Calculated properties

Formula & Space group & Case & Method & Result \\
\hline
hexagonal CaMoN2 & #194 & - & PBEsol+U & lowest ω_opt(Γ) (< 0 if imaginary) 117.5 cm-1 \\
monoclinic MgV2O6 & #12 & P = 16 GPa & r²SCAN & calculated min. direct gap 2.802 eV \\